Relaxed structures from a DFT study of these cases:
- N on Si's site with added H near the interface of SiO2 on Si0.75Ge0.25(001) strained to Si
- N on Si's site near the interface of SiO2 on Si0.75Ge0.25(001) strained to Si

They can include metastable forms and reference structures, such as a clean host or a free molecule. Learned potentials proposed many of the starting structures, and made any amorphous part.

A periodic cell (Ge20H7NO69Si112, charge -2), relaxed in r2SCAN:
209
Lattice="10.8886 0 0 0 10.8886 0 0.5327 0.1803 30.2467" pbc="T T T"
O 8.329 2.744 0.25
O 2.819 8.232 0.152
Si 1.665 7.134 0.611
Si 3.94 9.354 0.644
Si 1.295 1.33 0.727
Si 4.417 4.145 0.658
Si 7.255 1.601 0.784
Si 7.473 7.423 0.774
Si 9.157 9.15 0.774
Si 9.44 3.814 0.857
Si 2.821 5.445 1.858
Si 5.597 8.246 1.948
Si 2.836 0.084 1.981
Si 8.333 5.564 1.991
Si 0.101 8.235 1.978
Si 8.303 0.013 2.125
Si 5.698 2.812 2.08
Si 0.043 2.638 2.196
Si 4.228 1.443 3.345
Si 1.504 4.102 3.336
Si 4.23 6.813 3.256
Si 1.46 9.6 3.34
Si 7.011 4.195 3.433
Si 9.713 6.842 3.405
Si 6.867 9.588 3.427
Si 9.607 1.345 3.569
Si 2.879 8.216 4.607
Si 2.883 2.796 4.73
Si 8.304 8.22 4.739
Ge 5.537 0.076 4.808
Ge 0.155 5.447 4.792
Ge 5.548 5.497 4.775
Si 8.326 2.841 4.858
Ge 0.115 10.855 4.86
Ge 1.604 6.868 6.108
Si 4.121 9.557 6.092
Ge 1.504 1.442 6.162
Ge 6.964 1.443 6.229
Si 4.209 4.108 6.177
Ge 6.95 6.891 6.198
Si 9.631 9.488 6.225
Si 9.653 4.186 6.283
Si 0.207 8.18 7.506
Si 5.451 8.237 7.479
Si 2.857 10.929 7.525
Si 5.585 2.82 7.586
Si 10.997 2.761 7.582
Si 2.888 5.469 7.566
Si 8.306 10.877 7.601
Si 8.349 5.615 7.69
Si 6.737 9.621 8.833
Si 4.162 1.462 8.868
Si 1.508 4.094 8.909
Si 6.967 4.167 8.948
Si 4.228 6.843 8.945
Si 1.512 9.568 8.88
Si 9.656 1.377 8.955
Si 9.804 7.03 9.056
H 7.343 8.63 9.749
N 9.453 8.358 9.977
Ge 5.426 0.069 10.269
Si 2.895 2.801 10.285
Si 8.295 2.756 10.301
Ge 10.989 5.387 10.297
Si 2.838 8.204 10.276
Ge 11.038 10.882 10.331
Ge 5.678 5.565 10.388
Si 9.662 9.223 11.387
Ge 1.57 1.397 11.683
Ge 6.897 1.369 11.681
Si 4.281 4.104 11.682
Si 9.636 4.053 11.742
Ge 1.535 6.749 11.689
Ge 7.205 7.043 11.66
Si 4.162 9.531 11.706
Si 8.223 10.607 12.785
Si 10.92 8.044 12.996
Si 5.547 8.139 12.985
Si 5.544 2.745 13.143
Si 11.018 2.672 13.05
Si 2.927 5.393 13.082
Si 8.266 5.417 13.093
Si 2.848 10.874 13.136
Si 9.577 1.124 14.117
Si 1.401 9.375 14.301
Si 1.539 4.019 14.405
Si 4.25 6.859 14.394
Si 6.857 9.477 14.375
Si 4.183 1.387 14.548
Si 6.99 4.067 14.494
Si 9.635 6.734 14.486
Si 8.372 2.508 15.604
Si 10.867 10.684 15.552
Si 2.769 8.111 15.718
Ge 11.072 5.368 15.825
Ge 5.766 5.678 15.834
Si 8.257 8.178 15.767
Si 3.015 2.935 15.932
Ge 5.586 10.873 15.879
O 1.025 0.837 16.277
Si 10.034 3.533 16.904
Si 7.31 1.099 17.128
Si 4.199 4.559 17.079
Si 1.799 6.521 17.139
Si 3.944 9.582 17.074
Si 9.399 9.696 17.074
Si 0.782 1.965 17.406
O 2.295 2.566 17.429
Ge 6.923 7.15 17.478
O 3.023 5.559 17.669
O 8.357 10.835 17.677
H 3.042 10.515 17.81
H 9.517 3.863 18.247
O 6.834 1.991 18.425
O 4.997 3.927 18.365
O 9.998 8.913 18.404
O 1.11 7.142 18.489
Si 5.329 8.539 18.589
O 11.199 1.19 18.759
Si 6.32 3.37 19.089
O 7.525 4.46 19.181
O 9.582 6.369 19.206
Si 10.622 7.625 19.164
Si 7.987 6.019 19.363
O 5.92 9.829 19.464
O 4.743 7.519 19.762
Si 10.912 1.219 20.333
O 5.86 3.054 20.6
O 9.322 1.169 20.713
O 11.007 8.107 20.671
O 0.665 2.576 20.91
O 4.623 0.764 21.042
O 7.732 6.343 20.965
Si 5.626 10.388 20.952
O 0.683 10.756 20.962
O 3.26 2.969 21.237
Si 4.551 7.657 21.36
Si 4.715 2.327 21.458
O 1.578 4.952 21.634
Si 10.911 9.421 21.6
O 7.021 10.89 21.581
O 3.023 7.263 21.727
Si 8.58 0.251 21.832
Si 1.78 3.332 21.786
O 4.928 9.18 21.793
O 9.335 9.709 21.876
O 5.498 6.655 22.201
Si 7.006 6.116 22.393
Si 2.312 6.067 22.546
O 6.992 4.555 22.858
O 5.202 2.533 22.997
O 0.773 9.158 23.003
O 8.73 0.976 23.266
O 1.536 2.817 23.3
O 3.455 5.249 23.352
O 7.68 6.972 23.602
O 1.313 6.682 23.655
Si 6.201 3.51 23.819
H 1.99 3.242 24.034
Si 0.647 8.058 24.173
O 9.997 7.757 24.479
Si 8.097 1.227 24.721
O 7.205 2.577 24.675
O 5.343 4.38 24.885
Si 3.924 5.14 24.883
Si 8.561 7.231 24.932
O 7.198 10.821 25.153
O 4.058 6.602 25.545
O 1.346 8.603 25.507
O 2.758 4.235 25.563
O 9.336 1.471 25.732
O 8.714 5.831 25.747
O 7.942 8.38 25.905
O 5.432 8.868 25.959
H 2.805 10.596 26.051
Si 6.883 9.584 26.163
O 0.765 2.726 26.396
Si 4.541 7.688 26.65
Si 2.124 9.443 26.65
Si 10.159 2.266 26.869
Si 2.041 3.601 26.866
O 9.352 3.636 27.209
Si 8.971 5.217 27.227
O 3.236 8.417 27.276
O 3.123 2.65 27.591
O 5.29 4.189 27.651
O 6.933 10.218 27.658
O 1.633 4.82 27.831
O 5.404 6.865 27.754
O 1.07 9.98 27.753
O 10.191 6.059 27.91
O 5.383 1.482 27.966
O 10.346 1.217 28.091
O 7.604 5.393 28.061
Si 4.58 2.854 28.264
Si 6.022 5.479 28.34
Si 6.16 0.271 28.735
Si 0.579 5.573 28.801
Si 11.036 10.808 28.801
O 9.932 9.804 29.433
O 1.38 6.781 29.511
O 5.1 10.233 29.532
H 7.735 7.368 29.581
O 7.225 0.98 29.71
O 4.449 3.148 29.847
O 10.9 4.499 29.85
O 5.763 5.404 29.938
H 2.344 2.498 30.02
O 1.025 0.405 30.055

A periodic cell (Ge20H7NO69Si112, charge -2), relaxed in r2SCAN:
209
Lattice="10.8886 0 0 0 10.8886 0 0.5327 0.1803 30.2467" pbc="T T T"
O 2.797 8.249 0.141
O 8.313 2.761 0.246
Si 1.647 7.158 0.628
Si 1.28 1.348 0.748
Si 4.393 4.16 0.679
Si 3.917 9.36 0.663
Si 7.244 1.621 0.798
Si 7.443 7.446 0.805
Si 9.128 9.167 0.78
Si 9.423 3.82 0.875
Si 2.793 5.463 1.874
Si 2.81 0.085 1.991
Si 8.317 5.58 1.988
Si 0.066 8.253 1.987
Si 5.549 8.252 1.981
Si 8.277 0.02 2.135
Si 5.678 2.827 2.087
Si 10.905 2.643 2.216
Si 4.19 1.466 3.33
Si 1.476 4.119 3.343
Si 4.155 6.844 3.299
Si 6.992 4.227 3.421
Si 9.683 6.862 3.41
Si 1.434 9.605 3.352
Si 6.836 9.595 3.433
Si 9.57 1.355 3.588
Si 2.853 2.811 4.712
Si 2.781 8.213 4.667
Si 8.279 8.233 4.725
Ge 5.465 0.065 4.782
Si 8.291 2.88 4.832
Ge 0.105 5.448 4.804
Ge 5.511 5.508 4.767
Ge 10.969 10.85 4.87
Ge 6.889 1.492 6.144
Si 4.066 9.554 6.102
Ge 1.483 1.453 6.155
Si 4.16 4.131 6.161
Ge 1.456 6.887 6.227
Ge 6.929 6.907 6.192
Si 9.57 9.502 6.237
Si 9.625 4.169 6.298
Si 8.241 0.077 7.489
Si 5.51 2.806 7.541
Si 5.434 8.257 7.461
Si 2.795 10.908 7.524
Si 10.973 2.752 7.584
Si 2.843 5.469 7.562
Si 8.288 5.58 7.679
Si 10.863 8.165 7.68
Si 6.722 9.714 8.734
Si 4.115 1.45 8.843
Si 9.611 1.355 8.914
Si 1.492 4.084 8.9
Si 6.959 4.079 8.887
Si 4.206 6.863 8.897
Si 1.476 9.511 8.875
Si 9.533 6.93 9.258
H 7.511 8.836 9.618
Ge 5.435 0.104 10.234
Si 8.303 2.736 10.283
Si 2.837 2.751 10.276
Ge 11.011 5.393 10.301
Ge 5.657 5.504 10.259
Si 2.845 8.194 10.263
Ge 10.876 10.712 10.279
N 8.765 7.724 10.682
Ge 1.502 1.27 11.648
Ge 7.259 6.855 11.632
Si 9.517 9.087 11.56
Ge 6.917 1.367 11.682
Si 9.698 3.995 11.715
Si 4.28 4.061 11.668
Ge 1.575 6.749 11.697
Si 4.191 9.545 11.65
Si 8.228 10.63 12.848
Si 5.675 8.225 12.885
Si 11.058 2.631 13.037
Si 10.987 8.039 13.03
Si 5.556 2.739 13.132
Si 2.969 5.367 13.062
Si 8.402 5.355 13.112
Si 2.879 10.847 13.11
Si 9.626 1.123 14.14
Si 4.377 6.836 14.283
Si 1.473 9.372 14.311
Si 1.588 3.991 14.385
Si 6.902 9.484 14.412
Si 4.191 1.39 14.523
Si 7.006 4.063 14.478
Si 9.69 6.744 14.506
Si 8.408 2.523 15.593
Si 2.887 8.079 15.64
Si 10.918 10.667 15.56
Ge 11.121 5.34 15.804
Ge 5.812 5.682 15.819
Si 8.29 8.166 15.78
Si 3.045 2.926 15.928
Ge 5.587 10.881 15.87
O 1.059 0.835 16.285
Si 10.072 3.533 16.907
Si 7.322 1.114 17.108
Si 4.235 4.559 17.056
Si 1.853 6.516 17.084
Si 3.978 9.556 17.058
Si 9.427 9.704 17.068
Si 0.817 1.964 17.415
O 2.329 2.567 17.432
Ge 6.959 7.142 17.492
O 8.381 10.854 17.638
O 3.06 5.557 17.653
H 3.019 10.453 17.765
H 9.552 3.877 18.244
O 5.053 3.951 18.337
O 6.862 1.999 18.412
O 1.138 7.198 18.392
O 10.001 8.929 18.41
Si 5.356 8.535 18.589
O 0.339 1.195 18.766
Si 6.359 3.38 19.083
Si 10.666 7.639 19.135
O 7.576 4.457 19.183
O 9.633 6.376 19.192
Si 8.04 6.016 19.373
O 5.943 9.83 19.452
O 4.753 7.523 19.753
Si 10.942 1.223 20.345
O 5.881 3.066 20.585
O 11.079 8.113 20.635
O 9.353 1.169 20.72
O 0.693 2.583 20.915
Si 5.651 10.392 20.943
O 4.656 0.772 21.024
O 7.784 6.342 20.971
O 0.718 10.76 20.965
O 3.285 2.975 21.221
Si 4.739 2.335 21.448
Si 4.571 7.66 21.356
O 1.604 4.956 21.647
Si 10.948 9.413 21.585
O 7.052 10.883 21.564
O 3.048 7.263 21.732
Si 8.611 0.234 21.829
Si 1.812 3.336 21.793
O 4.947 9.185 21.78
O 9.364 9.688 21.832
O 5.532 6.659 22.177
Si 7.037 6.123 22.396
Si 2.339 6.071 22.564
O 7.011 4.562 22.855
O 5.225 2.54 22.983
O 0.786 9.146 22.995
O 8.759 0.932 23.273
O 1.58 2.808 23.301
O 3.484 5.253 23.361
O 7.695 6.983 23.606
O 1.339 6.688 23.668
Si 6.222 3.513 23.816
H 2.014 3.237 24.046
Si 0.659 8.061 24.183
O 10.01 7.752 24.482
O 7.235 2.573 24.647
Si 8.117 1.218 24.721
O 5.359 4.369 24.888
Si 3.944 5.139 24.898
Si 8.569 7.24 24.947
O 7.203 10.828 25.164
O 4.085 6.605 25.548
O 1.35 8.627 25.508
O 2.767 4.247 25.574
O 9.353 1.476 25.726
O 8.707 5.841 25.761
O 7.953 8.398 25.909
O 5.439 8.872 25.968
H 2.813 10.607 26.072
Si 6.886 9.595 26.181
O 0.763 2.749 26.391
Si 4.548 7.694 26.662
Si 2.127 9.455 26.666
Si 10.163 2.277 26.872
Si 2.038 3.617 26.878
O 9.343 3.641 27.205
Si 8.964 5.222 27.242
O 3.235 8.416 27.275
O 3.114 2.659 27.6
O 5.28 4.198 27.665
O 6.925 10.234 27.671
O 1.624 4.834 27.842
O 5.406 6.873 27.767
O 1.071 9.987 27.767
O 10.185 6.063 27.921
O 5.367 1.49 27.986
O 10.353 1.228 28.088
O 7.597 5.394 28.076
Si 4.567 2.864 28.284
Si 6.015 5.485 28.361
Si 6.149 0.281 28.757
Si 0.571 5.582 28.822
Si 11.032 10.82 28.813
O 9.921 9.823 29.437
O 1.369 6.793 29.525
H 7.676 7.389 29.616
O 5.095 10.238 29.553
O 7.213 0.997 29.724
O 4.424 3.167 29.862
O 10.891 4.507 29.869
H 2.324 2.525 30.046
O 5.747 5.413 29.954
O 1.015 0.426 30.064

A periodic cell (Ge20H7NO69Si112), relaxed in r2SCAN:
209
Lattice="10.8886 0 0 0 10.8886 0 0.5327 0.1803 30.2467" pbc="T T T"
O 2.858 8.162 0.166
O 8.366 2.673 0.265
Si 4.456 4.09 0.646
Si 1.701 7.066 0.613
Si 3.977 9.285 0.645
Si 1.326 1.244 0.728
Si 7.286 1.532 0.779
Si 7.514 7.329 0.78
Si 9.198 9.064 0.764
Si 9.484 3.74 0.853
Si 2.866 5.384 1.857
Si 5.638 8.17 1.944
Si 8.37 5.474 2.003
Si 0.155 8.167 1.998
Si 2.864 10.885 1.998
Si 5.725 2.739 2.074
Si 8.327 10.802 2.1
Si 0.086 2.565 2.191
Si 4.259 1.366 3.345
Si 1.551 4.03 3.314
Si 4.274 6.74 3.262
Si 7.052 4.088 3.443
Si 9.744 6.773 3.396
Si 1.54 9.505 3.394
Si 6.892 9.514 3.43
Si 9.658 1.211 3.518
Si 2.918 2.725 4.718
Si 2.991 8.139 4.69
Si 8.337 8.155 4.735
Si 8.35 2.641 4.81
Ge 0.194 5.367 4.752
Ge 5.591 5.421 4.764
Ge 5.551 10.874 4.822
Ge 0.157 10.769 4.865
Si 9.724 3.969 6.134
Ge 1.629 6.78 6.088
Ge 1.568 1.345 6.151
Si 4.247 4.039 6.155
Ge 6.997 6.811 6.185
Si 9.646 9.428 6.232
Si 4.271 9.461 6.239
Ge 6.979 1.301 6.27
Si 8.366 5.326 7.448
Si 2.925 5.408 7.535
Si 0.219 8.092 7.467
Si 0.176 2.678 7.554
Si 5.588 2.728 7.568
Si 2.876 10.837 7.556
Si 5.698 8.176 7.687
Si 8.327 10.753 7.699
Si 9.833 6.605 8.711
Si 4.203 1.368 8.877
Si 9.652 1.37 8.921
Si 1.582 4.014 8.873
Si 6.984 4.09 8.891
Si 4.208 6.834 8.909
Si 1.463 9.491 8.888
Si 7.044 9.439 9.285
H 8.97 7.465 9.541
Ge 0.193 5.333 10.237
Si 2.907 2.716 10.28
Si 8.297 2.75 10.297
Ge 5.655 5.533 10.265
Si 2.844 8.21 10.28
Ge 10.877 10.762 10.295
Ge 5.511 10.934 10.312
N 7.871 8.655 10.671
Ge 6.997 7.134 11.619
Si 9.23 9.423 11.554
Ge 1.447 1.36 11.657
Ge 6.847 1.48 11.729
Si 4.233 4.147 11.678
Si 9.64 4.113 11.674
Ge 1.461 6.822 11.65
Si 4.1 9.625 11.7
Si 10.77 8.126 12.889
Si 10.997 2.758 13.028
Si 2.877 5.483 13.045
Si 8.332 5.58 12.995
Si 5.49 8.322 13.024
Si 8.165 10.895 13.023
Si 2.78 10.95 13.137
Si 5.495 2.854 13.168
Si 1.288 9.465 14.224
Si 9.569 1.355 14.255
Si 1.529 4.09 14.378
Si 6.947 4.256 14.427
Si 4.217 6.93 14.364
Si 9.614 6.849 14.497
Si 6.819 9.597 14.456
Si 4.132 1.469 14.553
Si 2.708 8.212 15.632
Si 10.843 10.796 15.571
Si 8.316 2.741 15.66
Ge 11.054 5.433 15.788
Ge 5.733 5.797 15.827
Si 8.223 8.268 15.8
Si 2.985 3.023 15.935
Ge 5.501 10.967 15.923
O 1.053 0.894 16.293
Si 10.036 3.645 16.959
Si 7.236 1.234 17.12
Si 4.171 4.655 17.067
Si 1.767 6.622 17.076
Si 3.865 9.637 17.075
Si 9.364 9.816 17.084
Si 0.771 2.026 17.423
O 2.268 2.669 17.428
Ge 6.894 7.229 17.494
O 2.995 5.677 17.615
O 8.322 10.986 17.611
H 2.942 10.544 17.812
H 9.627 4.025 18.324
O 6.757 2.077 18.432
O 4.969 4.047 18.351
O 1.052 7.284 18.38
O 9.936 9.038 18.416
Si 5.273 8.591 18.591
O 11.171 1.246 18.754
Si 6.276 3.469 19.1
O 7.51 4.529 19.133
Si 10.592 7.733 19.139
O 9.555 6.475 19.158
Si 7.977 6.079 19.371
O 5.864 9.896 19.42
O 4.732 7.556 19.756
Si 10.902 1.272 20.344
O 5.813 3.167 20.602
O 11.03 8.177 20.63
O 9.314 1.211 20.716
O 0.653 2.642 20.883
Si 5.613 10.442 20.931
O 4.634 0.831 21.01
O 7.742 6.362 20.968
O 0.689 10.814 20.959
O 3.238 3.001 21.255
Si 4.556 7.696 21.368
Si 4.7 2.383 21.467
O 7.027 10.908 21.531
O 1.577 4.999 21.633
Si 10.925 9.47 21.596
O 3.036 7.291 21.733
Si 8.577 0.274 21.828
Si 1.757 3.379 21.794
O 4.92 9.23 21.766
O 9.344 9.738 21.852
O 5.524 6.708 22.198
Si 7.019 6.137 22.408
Si 2.325 6.096 22.558
O 6.991 4.575 22.863
O 5.213 2.553 22.996
O 0.785 9.183 22.989
O 8.71 0.975 23.27
O 1.479 2.854 23.294
O 3.466 5.262 23.352
O 7.72 6.978 23.604
O 1.334 6.714 23.666
Si 6.212 3.521 23.831
H 1.945 3.246 24.04
Si 0.671 8.095 24.175
O 10.025 7.792 24.494
Si 8.086 1.216 24.733
O 7.208 2.577 24.683
O 5.349 4.385 24.895
Si 3.92 5.125 24.888
Si 8.599 7.233 24.94
O 7.186 10.809 25.16
O 2.761 4.193 25.547
O 1.391 8.655 25.489
O 4.037 6.577 25.573
O 9.327 1.442 25.746
O 8.768 5.827 25.745
O 7.957 8.366 25.913
O 5.441 8.829 25.964
H 2.863 10.616 26.11
Si 6.887 9.558 26.161
O 0.775 2.673 26.402
Si 4.544 7.662 26.666
Si 2.162 9.453 26.663
Si 10.165 2.229 26.876
Si 2.05 3.558 26.854
O 9.376 3.612 27.215
Si 8.993 5.194 27.221
O 3.249 8.405 27.298
O 3.134 2.616 27.591
O 5.305 4.149 27.656
O 6.942 10.177 27.663
O 1.643 4.78 27.818
O 5.401 6.831 27.775
O 1.093 9.963 27.767
O 10.2 6.025 27.946
O 5.391 1.439 27.976
O 7.616 5.37 28.039
O 10.345 1.181 28.108
Si 4.591 2.814 28.258
Si 6.037 5.444 28.331
Si 6.172 0.228 28.733
Si 0.6 5.522 28.801
Si 11.037 10.767 28.804
O 9.951 9.733 29.433
O 1.407 6.719 29.53
H 7.772 7.27 29.591
O 5.123 10.191 29.552
O 7.242 0.93 29.713
O 4.464 3.104 29.849
O 10.944 4.438 29.86
O 5.805 5.351 29.941
H 2.411 2.384 30.018
O 0.999 0.342 30.092

A periodic cell (Ge20H7NO69Si112), relaxed in r2SCAN:
209
Lattice="10.8886 0 0 0 10.8886 0 0.5327 0.1803 30.2467" pbc="T T T"
O 2.854 8.169 0.167
O 8.363 2.681 0.266
Si 4.452 4.095 0.647
Si 1.699 7.072 0.615
Si 3.974 9.291 0.647
Si 1.325 1.254 0.729
Si 7.285 1.539 0.781
Si 7.511 7.339 0.776
Si 9.196 9.072 0.761
Si 9.482 3.747 0.855
Si 2.862 5.389 1.859
Si 5.635 8.174 1.944
Si 8.368 5.485 2
Si 0.15 8.175 1.997
Si 2.861 10.894 1.996
Si 5.723 2.747 2.075
Si 8.328 10.81 2.101
Si 0.084 2.571 2.195
Si 4.254 1.375 3.343
Si 1.544 4.04 3.32
Si 4.271 6.746 3.263
Si 7.05 4.101 3.439
Si 9.741 6.782 3.399
Si 1.534 9.514 3.39
Si 6.891 9.52 3.426
Si 9.656 1.22 3.524
Si 2.913 2.733 4.72
Si 2.976 8.141 4.684
Si 8.332 8.163 4.738
Si 8.355 2.667 4.805
Ge 0.189 5.379 4.762
Ge 5.59 5.428 4.767
Ge 5.547 10.881 4.815
Ge 0.154 10.773 4.869
Ge 1.608 6.803 6.105
Ge 6.975 1.326 6.246
Ge 1.562 1.355 6.153
Si 4.241 4.048 6.157
Si 9.71 3.998 6.152
Ge 7 6.811 6.19
Si 9.649 9.427 6.236
Si 4.256 9.467 6.22
Si 2.914 5.418 7.531
Si 8.392 5.378 7.493
Si 0.167 8.063 7.511
Si 0.171 2.695 7.552
Si 5.587 2.733 7.564
Si 2.87 10.836 7.551
Si 5.676 8.178 7.663
Si 8.328 10.786 7.667
Si 9.721 6.715 8.83
Si 4.213 1.356 8.869
Si 9.649 1.382 8.919
Si 1.572 4.028 8.878
Si 6.989 4.098 8.878
Si 4.201 6.839 8.909
Si 1.455 9.484 8.874
Si 7.013 9.483 9.201
H 8.609 7.877 9.94
Ge 11.047 5.363 10.21
Si 2.909 2.712 10.265
Si 8.298 2.763 10.295
Ge 5.633 5.51 10.254
Si 2.832 8.208 10.278
Ge 10.9 10.786 10.282
Ge 5.519 10.929 10.329
N 7.99 8.556 10.556
Ge 1.456 6.807 11.645
Si 9.302 9.455 11.574
Ge 1.462 1.365 11.654
Ge 6.849 1.492 11.725
Si 4.223 4.133 11.676
Si 9.654 4.113 11.671
Ge 6.961 7.051 11.66
Si 4.095 9.616 11.696
Si 10.789 8.119 12.902
Si 11.002 2.752 13.025
Si 2.876 5.475 13.041
Si 8.339 5.55 13.015
Si 5.496 8.329 13.02
Si 8.145 10.882 13.008
Si 2.785 10.947 13.135
Si 5.492 2.85 13.169
Si 9.577 1.329 14.235
Si 1.305 9.457 14.232
Si 1.531 4.084 14.38
Si 6.949 4.234 14.439
Si 4.231 6.913 14.355
Si 9.613 6.845 14.499
Si 6.821 9.59 14.463
Si 4.134 1.463 14.555
Si 8.325 2.714 15.649
Si 2.726 8.197 15.629
Si 10.849 10.783 15.571
Ge 11.056 5.429 15.788
Ge 5.74 5.786 15.832
Si 8.226 8.261 15.804
Si 2.987 3.017 15.937
Ge 5.504 10.963 15.927
O 1.048 0.897 16.286
Si 10.035 3.636 16.951
Si 7.244 1.225 17.122
Si 4.174 4.647 17.071
Si 1.772 6.615 17.077
Si 3.87 9.628 17.075
Si 9.369 9.809 17.087
Si 0.771 2.023 17.423
O 2.27 2.662 17.43
Ge 6.897 7.223 17.499
O 2.996 5.667 17.619
O 8.326 10.977 17.617
H 2.938 10.534 17.801
H 9.604 4.012 18.31
O 6.764 2.077 18.427
O 4.973 4.043 18.356
O 1.058 7.283 18.378
O 9.938 9.029 18.419
Si 5.276 8.588 18.594
O 11.171 1.239 18.751
Si 6.28 3.464 19.103
O 7.512 4.527 19.14
Si 10.598 7.727 19.141
O 9.562 6.466 19.161
Si 7.984 6.076 19.376
O 5.865 9.894 19.423
O 4.732 7.552 19.757
Si 10.906 1.268 20.344
O 5.819 3.155 20.604
O 11.034 8.173 20.633
O 9.319 1.208 20.717
O 0.66 2.638 20.877
Si 5.617 10.437 20.937
O 4.636 0.824 21.02
O 7.749 6.364 20.971
O 0.694 10.81 20.958
O 3.243 2.999 21.259
Si 4.558 7.69 21.369
Si 4.704 2.378 21.472
O 7.033 10.903 21.532
O 1.58 4.997 21.629
Si 10.931 9.467 21.599
O 3.037 7.289 21.734
Si 8.582 0.273 21.831
Si 1.761 3.377 21.792
O 4.927 9.222 21.769
O 9.351 9.737 21.857
O 5.523 6.696 22.193
Si 7.021 6.135 22.41
Si 2.326 6.093 22.558
O 6.999 4.572 22.862
O 5.218 2.552 22.999
O 0.793 9.18 22.99
O 8.711 0.977 23.27
O 1.477 2.855 23.291
O 3.465 5.26 23.352
O 7.712 6.98 23.607
O 1.331 6.71 23.664
Si 6.217 3.522 23.833
H 1.942 3.245 24.039
Si 0.669 8.091 24.175
O 10.021 7.791 24.483
Si 8.089 1.218 24.734
O 7.212 2.58 24.687
O 5.354 4.391 24.892
Si 3.922 5.127 24.888
Si 8.597 7.235 24.941
O 7.189 10.811 25.161
O 2.766 4.194 25.55
O 1.383 8.644 25.495
O 4.039 6.581 25.569
O 9.332 1.444 25.744
O 8.768 5.83 25.746
O 7.961 8.37 25.914
O 5.444 8.831 25.962
H 2.856 10.612 26.095
Si 6.889 9.561 26.163
O 0.776 2.68 26.399
Si 4.545 7.665 26.664
Si 2.16 9.452 26.66
Si 10.167 2.234 26.875
Si 2.051 3.562 26.856
O 9.375 3.615 27.213
Si 8.992 5.196 27.222
O 3.251 8.409 27.295
O 3.132 2.618 27.594
O 5.302 4.152 27.655
O 6.942 10.181 27.665
O 1.642 4.786 27.818
O 5.401 6.833 27.773
O 1.095 9.969 27.765
O 10.199 6.028 27.947
O 5.391 1.442 27.975
O 7.613 5.372 28.038
O 10.348 1.188 28.108
Si 4.59 2.817 28.26
Si 6.035 5.446 28.331
Si 6.172 0.233 28.735
Si 0.599 5.526 28.803
Si 11.041 10.773 28.803
O 9.953 9.74 29.431
O 1.405 6.724 29.531
H 7.768 7.278 29.587
O 5.121 10.196 29.553
O 7.24 0.936 29.715
O 4.464 3.106 29.85
O 10.944 4.441 29.861
O 5.801 5.356 29.94
H 2.407 2.398 30.019
O 1.004 0.35 30.09
